DFT results

[r²SCAN+D3] trithiazyl trifluoride (N3S3F3) [R-3]: lattice energy = 75.1 kJ/mol